Calculated properties

Task: estimate the PET-OMAD-S (machine-learned potential) result for WTiSn2S8 in C2/m.
Answer: ΔE_f -0.7 eV atom⁻¹

Task: estimate the MACE-MPA-0 (machine-learned potential) result for Pd5YCaAsP in P4mm, #99.
Answer: ΔE_f -0.8 eV atom⁻¹

Q: What does MACE-MPA-0 (machine-learned potential) give for Ta2Co3Al in Cmmm?
A: The ΔE_f is -0.3 eV atom⁻¹.

Task: estimate the r²SCAN result for NiTiHf2Si4 in Pmm2, #25.
Answer: ΔE_f -0.4 eV atom⁻¹

Task: estimate the HSE result for Al2Ta5Ti in P-4m2, #115.
Answer: ΔE_f -0.2 eV atom⁻¹

Task: estimate the BEEF-vdW result for Pt2CaAs in I-42d, #122 (remark: doubtful: it includes the strain energy of another functional's geometry).
Answer: ΔE_f -0.5 eV atom⁻¹

Q: What does GGA-PBEsol give for Cu3NiCo in Imm2, #44?
A: The ΔE_f is 0.1 eV atom⁻¹.

Q: What does GGA-PBEsol give for Mg2Ca3Ge4 in C2/m, #12?
A: The ΔE_f is -0.5 eV atom⁻¹.

Task: estimate the rev-vdW-DF2 result for H4GeNCl3 in R3.
Answer: ΔE_f -0.7 eV atom⁻¹

Q: What does GGA-PBEsol give for Al8AsPS4 in Amm2, #38?
A: The ΔE_f is -0.4 eV atom⁻¹.

Task: estimate the HSE result for Sr2HFBr2 in P-4m2, #115.
Answer: ΔE_f -2.4 eV atom⁻¹

Task: estimate the r²SCAN result for Zn3Hg2SnTe6 in C2, #5 (remark: doubtful: it includes the strain energy of another functional's geometry).
Answer: ΔE_f -0.2 eV atom⁻¹

Q: What does GGA-PBEsol give for RhPrSi in P4/nmm, #129?
A: The ΔE_f is -0.9 eV atom⁻¹.

Task: estimate the MS-PBEl result for Zn2SnHgTe4 in C2/m, #12 (remark: doubtful: it includes the strain energy of another functional's geometry).
Answer: ΔE_f -0.2 eV atom⁻¹

Q: What does MS-PBEl give for Mn5Hf4Y in P4/mmm, #123 (remark: doubtful: it includes the strain energy of another functional's geometry)?
A: The ΔE_f is 0.0 eV atom⁻¹.

Task: estimate the MACE-MPA-0+D3(BJ) (machine-learned potential) result for AlGaN2 in P-3m1, #164.
Answer: ΔE_f -0.9 eV atom⁻¹

Q: What does GGA-PBEsol give for CdCu2GeTe4 in P1, #1?
A: The ΔE_f is -0.1 eV atom⁻¹.

Task: estimate the r²SCAN result for MnSrBaSbO6 in F-43m, #216.
Answer: ΔE_f -2.5 eV atom⁻¹

Q: What does HSE give for AgRb3H4 in Imm2, #44?
A: The ΔE_f is -0.1 eV atom⁻¹.

Q: What does r²SCAN+rVV10 give for MoTiS2Te2 in P-6m2, #187?
A: The ΔE_f is -0.7 eV atom⁻¹.

Task: estimate the LDA result for InZr4Hf in P4/mmm, #123.
Answer: ΔE_f -0.1 eV atom⁻¹

Q: What does SevenNet-0 (machine-learned potential) give for CoIr2Nb in Ama2, #40?
A: The ΔE_f is -0.4 eV atom⁻¹.

Task: estimate the TM result for BaSr4La4 in I4/mmm (remark: doubtful: it includes the strain energy of another functional's geometry).
Answer: ΔE_f 0.2 eV atom⁻¹

Task: estimate the BEEF-vdW result for Hg2PdMg4 in R-3m, #166.
Answer: ΔE_f -0.2 eV atom⁻¹

Q: What does MACE-MPA-0 (machine-learned potential) give for Mo5Ta2 in C2/m, #12?
A: The ΔE_f is -0.1 eV atom⁻¹.

Task: estimate the HSE06+D3(BJ) result for C2H4N4 in Cc, #9 (remark: doubtful: it includes the strain energy of another functional's geometry).
Answer: ΔE_f 0.0 eV atom⁻¹

Task: estimate the HSE result for CuSiPS in R3m, #160.
Answer: ΔE_f -0.4 eV atom⁻¹

Q: What does GGA-PBEsol give for NbYS4 in C2/c, #15?
A: The ΔE_f is -1.4 eV atom⁻¹.

Q: What does GGA-PBEsol give for Cu2ScYO4 in P-3m1, #164?
A: The ΔE_f is -2.4 eV atom⁻¹.

Task: estimate the r²SCAN result for Zn2LaSrSi2 in C2/c, #15.
Answer: ΔE_f -0.6 eV atom⁻¹

Task: estimate the LAK result for Rb2Cd2PBi in P4mm, #99 (remark: doubtful: it includes the strain energy of another functional's geometry).
Answer: ΔE_f -0.4 eV atom⁻¹

Q: What does rev-vdW-DF2 give for ZrTi2SiGe5 in C2, #5 (remark: doubtful: it includes the strain energy of another functional's geometry)?
A: The ΔE_f is -0.4 eV atom⁻¹.